Simulation summary

crystal  symmetry  system  measured  theory  remark  result
TaTiCo6  P4/mmm, No. 123  -  -  PET-OMat-S (machine-learned potential)  without LO-TO splitting  ω_max(Γ) 273 1/cm
AgInBi2  P-6m2, No. 187  -  -  SCAN  -  volume 28.3 Å3/atom
fluorite-type silicon dioxide  Fm-3m, No. 225  -  SiO2 (phase not stated): band gap = 9.0 eV (indirect)  rVV10  -  calculated E_g 1.50 eV
YGaN2  P3m1, No. 156  with the lattice vectors of InGaN2  -  PBE  -  C33 254.6 GPa; C44 5.88 GPa; polycrystalline Poisson's ratio ν (Hill average) 0.433
BaCa2As2  Cmc21  -  -  HSE06  -  calculated E_g 1.28 eV
zinc germanium nitride  P3m1, No. 156  (10-10) in-plane biaxial strain of +2.4%  unstrained ZnGeN2 (Pna21): band gap = 3.4 eV (direct)  HSE06  doubtful: the gap is so narrow that the bands may be crossed or inverted  calculated E_g 0.09 eV
Ni5Au2  C2/m, No. 12  (001) in-plane biaxial strain of -2%  -  PBE  -  DOS within ~0.2 eV of E_F 1.639 states/eV per atom; spin polarization ratio near the Fermi energy -76.63 %; largest atomic spin magnetic moment 0.545 Bohr magnetons; E(ε) − E(0) 6.588 meV per atom; avg. in-plane stress (+ = tension) -4.165 GPa
Ga3Li  Pm-3m, No. 221  -  -  PBEsol  without LO-TO splitting  ω_max(Γ) 318 1/cm
Zn5Se2Te3  R3m, No. 160  (0001) in-plane biaxial strain of -2.4%  -  PBEsol  -  out-of-plane strain ε_⊥ for the (0001) orientation 1.579 %
Pb4SSeTe2  C2/m  -  -  PET-OMAD-S (machine-learned potential)  -  bulk modulus 47 GPa
Ba2RuSnO6  P4/mmm, No. 123  -  -  SevenNet-l3i5 (machine-learned potential)  without LO-TO splitting  ω_max(Γ) 635 1/cm
AgAl5  C2/m, No. 12  -  -  PBE  -  crystal density 4.015 g cm⁻³; average nearest-neighbor distance 2.823 angstrom; lattice constant a 14.95 angstrom; lattice constant b 2.922 angstrom; cell length c 4.861 angstrom; conventional unit-cell parameter β 109.0 °
Sn4Ge3Si3  Imm2, No. 44  -0.75% [001] uniaxial strain  -  r2SCAN  doubtful  DOS within ~0.2 eV of E_F 0.044 states/eV per atom
Ta3CN2  Amm2, No. 38  (001) in-plane biaxial strain of -3.6%  -  RPBE  -  DOS within ~0.2 eV of E_F 0.206 states/eV per atom
vanadium dichloride  C2/m, No. 12  -  -  rVV10  -  Hill shear modulus 14.35 GPa; Young's modulus (Voigt–Reuss–Hill average) 36.73 GPa; largest atomic spin magnetic moment 2.332 Bohr magnetons; polycrystalline Poisson's ratio ν (Hill average) 0.280
PtNiTe2  R3m, No. 160  -  -  r2SCAN+rVV10  -  DOS within ~0.2 eV of E_F 0.488 states/eV per atom; Fermi velocity averaged over the Fermi surface 7.402 10⁵ m/s
CdZnAsBr  R3m, No. 160  with the lattice vectors of CdZnAsI  -  r2SCAN0  -  calculated direct gap E_g,dir 0.840 eV
ScAlN2  P4/mmm  -  -  LDA  -  calculated direct gap E_g,dir 0.563 eV
Au3NbSe3S  R3m  -  -  RPBE  doubtful: it includes the strain energy of another functional's geometry  formation enthalpy -0.36 eV atom⁻¹
InAlP2  P-4m2, No. 115  -  -  PBEsol  -  effective mass of electrons 0.25 mₑ
CdZn3O4  Cm, No. 8  -  -  PET-OMat-S (machine-learned potential)  -  volume 13.5 Å3/atom
BaPbZr2O6  Pmm2, No. 25  (001) in-plane biaxial strain of +3%  -  PBE+SOC  doubtful  hole eff. mass (directional harmonic avg.) 1.624 mₑ
WTaS2Se2  P-6m2, No. 187  -  -  MS2  -  DOS within ~0.2 eV of E_F 0.438 states/eV per atom
SnHf3O8  P3m1, No. 156  -  -  LDA  -  volume 29.0 Å3/atom